Simulation summary

- CH3CHI on O-precovered Ru(0001) (9.8 O/nm²), in-plane cell area 1.02 nm²: RPBE//rev-vdW-DF2 (remark: the same calculation in rev-vdW-DF2 missed its lab check on clean surfaces) ΔE_form with CH4, HI and H2 gases as the energy reference 2.45 eV, adsorption energy penalty vs. the clean surface (positive = weaker binding) -0.88 eV
- CoCl adsorbed on the Cl-precovered (8.5 nm⁻²), Co/Si-terminated CoSi(100) surface, in-plane cell area 1.17 nm²: optB88-vdW//rev-vdW-DF2 (remark: the same calculation in rev-vdW-DF2 missed its lab check on clean surfaces; the surface itself rearranges; the layer rearranges into a higher form than its reference, and a lower one may exist; an adsorbed state may be short-lived) formation energy referenced to solid Co and gas-phase HCl and H2 0.80 eV, adsorption energy penalty vs. the clean surface (positive = weaker binding) 1.71 eV
- CH3C(CH3)NCCHN adsorbed on Co/Si-terminated CoSi2(110): r2SCAN+rVV10//rev-vdW-DF2 (remark: the same calculation in rev-vdW-DF2 missed its lab check) ΔE_form with CH4, NH3 and H2 gases as the energy reference 5.45 eV
- SiH2I adsorbed on Si-terminated Mo3Si(110) precovered with 8.9 Cl per nm², 1.35 nm² cell: rev-vdW-DF2 (remark: this method missed its lab check on clean surfaces; the layer rearranges into a higher form than its reference, and a lower one may exist) ΔE_form with SiH4, HI and H2 gases as the energy reference -0.27 eV
- SiH2CH3 on Si-terminated NbSi2(10-12) with 13.7 preadsorbed Si atoms per nm², in-plane cell area 1.53 nm²: RPBE//rev-vdW-DF2 (remark: the same calculation in rev-vdW-DF2 missed its lab check on clean surfaces; the layer has a lower arrangement that the search missed) ΔE_form with CH4, SiH4 and H2 gases as the energy reference 0.00 eV, adsorption energy penalty vs. the clean surface (positive = weaker binding) 0.07 eV
- oxygen interstitial (O_i) in a-In-Ga-Zn-O with In:Ga:Zn = 4:2:3, at a site where it rests at charge 0 as a peroxide ion, with O bonded to In at 2.14 Å, In at 2.25 Å, In at 2.34 Å, and O bonded to In at 2.15 Å, Fermi level at the conduction band minimum, against ½O2: HISS (remark: a learned potential made the glass; not checked against measurements, and a related check on crystals missed; one site in one model) E^f (q = 0) 0.89 eV
- SiH3SiHSiH3 adsorbed on Si-terminated tetragonal WSi2(112) precovered with 6.4 Br per nm², 1.24 nm² cell: optB88-vdW//rev-vdW-DF2 (remark: the same calculation in rev-vdW-DF2 missed its lab check on clean surfaces; the surface itself rearranges; the layer rearranges into a higher form than its reference, and a lower one may exist; the layer has a lower arrangement that the search missed) E_f (vs. SiH4(g), H2(g)) -0.50 eV, adsorption energy penalty vs. the clean surface (positive = weaker binding) 0.66 eV
- H_i in the interface region of Al2O3 on In-terminated InAs(001), 0.1 Å into the amorphous Al2O3 from interface 2, the lower cation-terminated (001) face of InAs against Al2O3, bonded to 1 O at charge +1, bonded to 1 O at charge -1, Fermi level at the VBM of InAs, against H2 molecules: HISS (remark: one site in one model; includes a wider rearrangement of the stack; the H stays a proton, with its electrons on the stack's own atoms; an unsure charge correction; not checked against measurements) defect formation energy E_f for q = -1 0.49 eV
- interstitial H near the Si2N2O/Si(001) interface, d = 1.0 Å into Si, interface 1, q = +1: bonded to 1 Si, q = -1: bonded to 1 Si, E_F at VBM of Si, referenced to H2 molecules: HISS (remark: one site in one model; includes a wider rearrangement of the stack; not checked against measurements) defect formation energy E_f for q = +1 -2.38 eV
- a Ga vacancy near the interface of Al2O3 on As-terminated In0.5Ga0.5As(001), 2.4 Å into the In0.5Ga0.5As from interface 1, the upper As-terminated (001) face of In0.5Ga0.5As against Al2O3, at a site bonded to 4 As, Fermi level at the VBM of In0.5Ga0.5As, against α-Ga: DFT-HSE06 (remark: one site in one model; includes a wider rearrangement of the stack; the carrier is trapped on other atoms nearby; not converged with the cell's size; a hybrid's energy for a metal is a doubtful reference; not checked against measurements) defect formation energy E_f for q = -2 2.83 eV
- an O vacancy near the interface of amorphous SiO2 on monolayer MoS2, 7.3 Å into the amorphous SiO2 from interface 2, at a site bonded to 2 Si, Fermi level at the VBM of monolayer MoS2, against O2 molecules: HISS (remark: one site in one model; not converged with the cell's size; not checked against measurements) defect formation energy E_f for q = +2 5.61 eV
- CHCCCHCO adsorbed on Ir(100): rev-vdW-DF2 (remark: this method missed its lab check) ΔE_form with CH4, H2O and H2 gases as the energy reference 5.41 eV
- missing arsenic atom near the interface of Al0.25Ga0.75As coherently grown on GaAs(001), 5.0 Å into the Al0.25Ga0.75As from interface 1, at a site bonded to 1 Al + 3 Ga, Fermi level at the VBM of GaAs, against grey As: HISS (remark: one site in one model; includes a wider rearrangement of the stack; not checked against measurements) defect formation energy E_f for q = 0 4.40 eV, defect formation energy E_f for q = -1 5.34 eV
- cyclo[C(CH2CH3)CH2CH2CHCH] adsorbed on Rh(100): rev-vdW-DF2 (remark: this method missed its lab check) E_f (vs. CH4(g), H2(g)) 4.39 eV
- near-interface H_i at the GaN(0001)/HfO2 interface, 0.1 Å into the GaN from interface 2, the N face, (000-1), of GaN against HfO2, bonded to 1 N at charge +1, bonded to 2 Hf at charge -1, Fermi level at the VBM of GaN, against H2 molecules: DFT-r2SCAN (remark: one site in one model; not checked against measurements) defect formation energy E_f for q = +1 -2.04 eV, defect formation energy E_f for q = -1 2.49 eV
- Al(C2H5)3Cl adsorbed on the Al/Cu-terminated (101) surface of θ-CuAl2: rev-vdW-DF2 (remark: this method missed its lab check) formation energy referenced to solid Al and gas-phase CH4, HCl and H2 2.03 eV
- interstitial O near the interface of Al2O3 on GaN(0001), 5.1 Å into the amorphous Al2O3 from interface 2, the N face, (000-1), of GaN against Al2O3, bonded to 2 Al + 1 O at charge 0, bonded to 3 Al at charge -2, Fermi level at the VBM of GaN, against O2 molecules: HISS (remark: one site in one model; not checked against measurements) defect formation energy E_f for q = 0 0.48 eV, defect formation energy E_f for q = -2 3.64 eV
- Al(CH3)3F on Al/Ru-terminated RuAl(110): RPBE//rev-vdW-DF2 (remark: the same calculation in rev-vdW-DF2 missed its lab check; a bond is so stretched that an adsorbate may be little more than its pieces; some starts fell apart, so it may be short-lived) formation energy referenced to solid Al and gas-phase CH4, HF and H2 1.01 eV
- SiH2Cl on Si-terminated tetragonal MoSi2(112) with 16.9 preadsorbed F atoms per nm², in-plane cell area 1.24 nm²: RPBE//rev-vdW-DF2 (remark: the same calculation in rev-vdW-DF2 missed its lab check on clean surfaces; the surface itself rearranges; the layer rearranges into a higher form than its reference, and a lower one may exist; the layer has a lower arrangement that the search missed; may include a further rebuilding of the surface) ΔE_form with SiH4, HCl and H2 gases as the energy reference 0.73 eV
- amorphous tin zinc oxide (Sn:Zn = 2:1 in atomic ratio) with interstitial hydrogen, site-averaged, E_F at the CBM, relative to ½H2: DFT-HSE06 (remark: a learned potential made the glass; not checked against measurements; some of its traps are shallow in r2SCAN, and may ionise in a larger cell) E^f (q = -1) 0.45 eV
- interstitial oxygen near the interface between amorphous HfO2 and the underlying amorphous In2O3, 2.5 Å past interface 1 into the amorphous HfO2, for q = +2 bound to 2 Hf + 1 O, for q = -2 bound to 3 Hf, E_F at the a-In2O3 valence-band edge, reference O2 molecules: DFT-r2SCAN (remark: one site in one model; includes a wider rearrangement of the stack; the defect moves or rebonds away from this site; not converged with the cell's size; its depth differs with its charge; not checked against measurements) defect formation energy E_f for q = -2 1.15 eV
- CH3O adsorbed on Mo(321) precovered with 6.3 Br per nm², 1.11 nm² cell: rev-vdW-DF2 (remark: this method missed its lab check on clean surfaces) ΔE_form with CH4, H2O and H2 gases as the energy reference -0.31 eV, adsorption energy penalty vs. the clean surface (positive = weaker binding) 0.51 eV
- SiH3 on the Si-terminated RhSi(011) surface (MnP type, axes b < a < c) with a precoverage of 15.2 Si per nm², in-plane cell area 1.58 nm²: RPBE//rev-vdW-DF2 (remark: the same calculation in rev-vdW-DF2 missed its lab check on clean surfaces) E_f (vs. SiH4(g), H2(g)) -0.47 eV
- Si on C's site near the interface of nitrided SiO2 on the polar faces of 4H-SiC, 6.4 Å into the 4H-SiC from interface 1, the Si face, (0001), of 4H-SiC against nitrided SiO2, at a site bonded to 4 Si, Fermi level at the VBM of 4H-SiC, against Si and graphite: DFT-HSE06 (remark: one site in one model; not checked against measurements) defect formation energy E_f for q = +2 4.00 eV, defect formation energy E_f for q = +1 3.91 eV, defect formation energy E_f for q = 0 4.31 eV